Computed values

hexagonal NbScAs2 in P-6m2
functional: r2SCAN meta-GGA
remark: doubtful: it includes the strain energy of another functional's geometry
energy of formation: -1.07 eV per atom

CuBeN in P21/c
functional: vdW-DF2
remark: doubtful: it includes the strain energy of another functional's geometry
energy of formation: -0.47 eV per atom